Computed values

When W(111) surface (10.1 Å film) is calculated with r2SCAN+SOC, the E_vac − E_F is 4.28 eV. In the lab, it shows a work function of 4.47 eV (single crystal, (111) face, clean surface). When TiW(010) surface (Cmmm) (4.5 Å film) is calculated with WC, the E_vac − E_F is 4.73 eV.